Computed values

Formula; Space group; Case; Method; Remark; Result
Rb2BaSnTe4; P212121; -; r²SCAN+rVV10; -; magnetization M 0.00 μB per atom
Fe₅O₆; P2₁/c; -; r²SCAN+U; -; cell volume per atom 10.2 Å3/atom
SiTe₂O₈; P2₁; -; HSE06; -; formation energy from the elements -1.23 eV/atom
Bi₂Ir₅RhTi₂Hf₄Sb₄; P2₁/m; -; Meep, on r²SCAN; -; "wire-grid polarizer extinction ratio at 365 nm 37.5 dB; TM transmittance of the wire-grid polarizer at 365 nm 64 %"
PaU3MoRe; P3m1; -; r²SCAN+rVV10; -; magnetization M 0.00 μB per atom
Li4Cu3; P6/mmm; -; r2SCAN; -; calculated bandgap energy 0.00 eV
Pd3SnO8; Pm; temperature: 300; r2SCAN; -; "lattice contribution to the thermal conductivity at room temperature, maximized over direction (Boltzmann equation, r2SCAN functional) 104.62 W/(m K); average lattice thermal conductivity κ_L at room temperature without isotope scattering (Boltzmann transport equation, r2SCAN) 51.66 W/(m K); fractional four-phonon contribution to the inverse lifetime of heat-carrying phonons at room temperature from Boltzmann transport theory at the r2SCAN level 4.3 %; phonon MFP at 50% of cumulative κ_L at room temperature from the Boltzmann transport equation with r2SCAN 99.0 nm; phononic thermal conductivity κ_ph parallel to the crystallographic a axis at room temperature from the BTE at the r2SCAN level 7.34 W/(m K); b-axis κ_l at room temperature obtained by solving the BTE with the r²SCAN functional 104.62 W/(m K)"
Ti6Os5Hg; P4/mmm; -; r2SCAN; -; "mass per unit volume 13.05 g/cm³; energy relative to the most stable decomposition products 29 meV atom⁻¹; energy of cohesion 6.43 eV/atom; electronic density of states at the Fermi level N(E_F) 0.39 per eV per atom"
CrInO₃; R3̄; temperature: 300; r2SCAN; -; "fractional four-phonon contribution to the inverse lifetime of heat-carrying phonons at room temperature from Boltzmann transport theory at the r2SCAN level 3.0 %; phonon MFP at 50% of cumulative κ_L at room temperature from the Boltzmann transport equation with r2SCAN 130.1 nm"
V3Cr3C; Fd-3m; -; r2SCAN; -; bulk modulus B 258 GPa
Ni₆CaNaK₄O₁₂; P1; -; r²SCAN+U; the magnetic order is undecided; energetic preference for ferromagnetism over the lowest-lying alternative ordering -21 meV per magnetic atom
Cd₂Ge₃TeS₅; Cc; (010) surface plane; r2SCAN; -; IP 5.76 eV
TiRu2O6; P21212; -; r2SCAN; -; cell volume per atom 10.6 Å3/atom
W₂TaC₂N; Amm2; -; r2SCAN; -; "rigidity modulus 279 GPa; E-modulus 674 GPa"
Nb₂NaRbSe₄; P3̄m1; -; r²SCAN+rVV10, without spin-orbit coupling, averaged at 300 K, over all directions; -; direction-averaged hole mass 0.63 m₀
Nd₂Ca₂O₃N; R3̄m; (011̄8) surface plane; r2SCAN; -; workfunction 2.00 eV
fluorite-type BaBr₂; -; -; G0W0 from r²SCAN (with r²SCAN's spin-orbit coupling added); -; "calculated direct bandgap E_g,dir (G0W0 with SOC) 7.07 eV; calculated energy difference between the lowest direct and fundamental quasiparticle gaps (G₀W₀ including spin–orbit coupling) 0.09 eV"
ReCa₃N₃; Cmcm; -; r2SCAN; -; cell volume per atom 15.8 Å3/atom
ReYC₂; P6₃/mmc; -; r2SCAN; -; bulk modulus B 256 GPa
SnDy₁₄CaS₂₄; R3; -; r2SCAN; -; cell volume per atom 25.1 Å3/atom
MgNiO2; P4/nmm; (001) surface; r²SCAN+U; -; IP 4.75 eV
Zn₄Si₁₀O₂₃F₂; P1; -; HSE06; -; calculated bandgap energy 5.80 eV
Pb₂GeTa₄O₁₃; P1; temperature: 300; r2SCAN; -; "highest directional κ_L at room temperature (r2SCAN) 2.02 W/(m K); average lattice thermal conductivity κ_L at room temperature without isotope scattering (Boltzmann transport equation, r2SCAN) 1.77 W/(m K); fractional four-phonon contribution to the inverse lifetime of heat-carrying phonons at room temperature from Boltzmann transport theory at the r2SCAN level 10.8 %; phonon MFP at 50% of cumulative κ_L at room temperature from the Boltzmann transport equation with r2SCAN 4.7 nm; phononic thermal conductivity κ_ph parallel to the crystallographic a axis at room temperature from the BTE at the r2SCAN level 1.57 W/(m K); b-axis κ_l at room temperature obtained by solving the BTE with the r²SCAN functional 1.78 W/(m K)"
Co₂LaCaH₆; Fm3̄m; (111) surface plane; r2SCAN; -; surface formation energy 0.71 J m-2